Calculated properties

According to r2SCAN + SOC, AgScP2Se6 (space group P-31c) has an undoped electrical conductivity over relaxation time at 900 K of 0.00035 ×10¹⁸ per Ω m s.

According to r2SCAN+rVV10, Cd3ZnTe4 (space group P-43m) (at 300 K) has a phonon frequency at which cumulative κ_lat reaches 50% of the total of 25 1/cm and a phonon frequency at which cumulative κ_lat reaches 90% of the total of 64 1/cm.